crystal  system  theory  remark  result
gaseous NbO(OH)3  name: trihydroxooxoniobium  ωB97M-V//ωB97X-D3(BJ)  -  Nb 4d contribution to the orbital occupied by the extra electron at the optimized anion geometry 68 %; O 2p contribution to the orbital occupied by the extra electron at the optimized anion geometry 11 %; Nb 5s contribution to the orbital occupied by the extra electron at the optimized anion geometry 11 %; fraction of the relaxed anion's excess-electron orbital outside the occupied free-atom shells 6 %; RMS orbital radius of the additional electron in the relaxed negative ion 1.6 Å
gaseous NbF3Cl2  name: dichlorotrifluoroniobium  ωB97M-V//ωB97X-D3(BJ)  -  Nb 4d contribution to the orbital occupied by the extra electron at the optimized anion geometry 67 %; Cl 3p contribution to the orbital occupied by the extra electron at the optimized anion geometry 17 %; F 2p contribution to the orbital occupied by the extra electron at the optimized anion geometry 9 %; fraction of the relaxed anion's excess-electron orbital outside the occupied free-atom shells 8 %; RMS orbital radius of the additional electron in the relaxed negative ion 1.5 Å
gaseous NbO(NH2)  name: amidooxoniobium  ωB97M-V//ωB97X-D3(BJ)  a ground state's spin is unsure  Nb 4d contribution to the orbital occupied by the extra electron at the optimized anion geometry 51 %; Nb 5s contribution to the orbital occupied by the extra electron at the optimized anion geometry 26 %; O 2p contribution to the orbital occupied by the extra electron at the optimized anion geometry 5 %; fraction of the relaxed anion's excess-electron orbital outside the occupied free-atom shells 15 %; RMS orbital radius of the additional electron in the relaxed negative ion 1.9 Å
gaseous NbFCl3  name: trichlorofluoroniobium  ωB97M-V//ωB97X-D3(BJ)  -  Nb 4d contribution to the orbital occupied by the extra electron at the optimized anion geometry 70 %; Cl 3p contribution to the orbital occupied by the extra electron at the optimized anion geometry 19 %; fraction of the relaxed anion's excess-electron orbital outside the occupied free-atom shells 7 %; RMS orbital radius of the additional electron in the relaxed negative ion 1.6 Å
gaseous Nb(NtBu)F2  name: (tert-butylimido)difluoroniobium  ωB97M-V//ωB97X-D3(BJ)  -  Nb 4d contribution to the orbital occupied by the extra electron at the optimized anion geometry 59 %; Nb 5s contribution to the orbital occupied by the extra electron at the optimized anion geometry 38 %; RMS orbital radius of the additional electron in the relaxed negative ion 1.8 Å
gaseous NbH2  name: niobium dihydride  ωB97M-V//ωB97X-D3(BJ)  -  Nb 4d contribution to the orbital occupied by the extra electron at the optimized anion geometry 98 %; RMS orbital radius of the additional electron in the relaxed negative ion 1.4 Å
gaseous NbF5(C2H4)  name: (ethylene)pentafluoroniobium  ωB97M-V//ωB97X-D3(BJ)  -  Nb 4d contribution to the orbital occupied by the extra electron at the optimized anion geometry 51 %; C 2p contribution to the orbital occupied by the extra electron at the optimized anion geometry 22 %; F 2p contribution to the orbital occupied by the extra electron at the optimized anion geometry 18 %; fraction of the relaxed anion's excess-electron orbital outside the occupied free-atom shells 7 %; RMS orbital radius of the additional electron in the relaxed negative ion 1.7 Å
gaseous Nb(vinyl)Cl4  name: tetrachloro(vinyl)niobium  ωB97M-V//ωB97X-D3(BJ)  -  Nb 4d contribution to the orbital occupied by the extra electron at the optimized anion geometry 71 %; Cl 3p contribution to the orbital occupied by the extra electron at the optimized anion geometry 19 %; fraction of the relaxed anion's excess-electron orbital outside the occupied free-atom shells 5 %; RMS orbital radius of the additional electron in the relaxed negative ion 1.7 Å
gaseous NbEtF4  name: ethyltetrafluoroniobium  ωB97M-V//ωB97X-D3(BJ)  -  Nb 4d contribution to the orbital occupied by the extra electron at the optimized anion geometry 75 %; F 2p contribution to the orbital occupied by the extra electron at the optimized anion geometry 15 %; fraction of the relaxed anion's excess-electron orbital outside the occupied free-atom shells 7 %; RMS orbital radius of the additional electron in the relaxed negative ion 1.4 Å
gaseous Nb(NH2)4  name: tetraamidoniobium  ωB97M-V//ωB97X-D3(BJ)  a ground state's spin is unsure; the ion is at best metastable  Nb 4d contribution to the orbital occupied by the extra electron at the optimized anion geometry 60 %; Nb 5s contribution to the orbital occupied by the extra electron at the optimized anion geometry 20 %; N 2p contribution to the orbital occupied by the extra electron at the optimized anion geometry 16 %; RMS orbital radius of the additional electron in the relaxed negative ion 1.8 Å
gaseous NbI  name: niobium monoiodide  ωB97M-V//ωB97X-D3(BJ)  a ground state's spin is unsure  Nb 4d contribution to the orbital occupied by the extra electron at the optimized anion geometry 88 %; I 5p contribution to the orbital occupied by the extra electron at the optimized anion geometry 7 %; fraction of the relaxed anion's excess-electron orbital outside the occupied free-atom shells 6 %; RMS orbital radius of the additional electron in the relaxed negative ion 1.6 Å